PBEsol predicts that amorphous Ru54Ta36C10 (melt-quenched) (remark: a learned potential made the glass) has a typical dNN(C–C) of 3.31 angstrom, a typical C-to-nearest-Ta distance of 2.17 angstrom, a typical C-to-nearest-Ru distance of 2.04 angstrom, a typical dNN(Ta–Ta) of 2.95 angstrom, a typical Ta-to-nearest-Ru distance of 2.56 angstrom and a typical dNN(Ru–Ru) of 2.58 angstrom.